Computed values

Crystal; System; Method; Remark; Result
amorphous CaMgSi2O6; reaction Si-O + HF → Si-F + H-O of one molecule with one Si-O bond, at one 1.6 Å bond picked for a low transition state, with the attacked Si bonded to 4 O, and the leaving O to 1 Si and 2 Ca at angles of 94° and 134° to the bond, with the molecule beside it, before it reacts; r2SCAN+rVV10; "a learned potential made the glass; other bonds change too"; "distance between the attacked Si and the leaving O 1.60 Å; Si–F_mol distance at the attacked Si 3.28 Å; separation between the incoming molecule's F and the transferred H 1.13 Å; leaving O–transferred H separation 3.95 Å"
SiO2 (amorphous, densified); reaction Si-O + HCl → Si-Cl + H-O of one molecule with one Si-O bond, at one 1.65 Å Si–O bond picked for a low product, with the attacked Si bonded to 4 O, and the leaving O to 2 Si at 123° to the bond, with the molecule next to it before reaction; r2SCAN+rVV10; the glass is a bond-switching model; "distance between the attacked Si and the leaving O 1.65 Å; Si–Cl_mol distance at the attacked Si 3.54 Å; separation between the incoming molecule's Cl and the transferred H 1.29 Å; leaving O–transferred H separation 3.00 Å"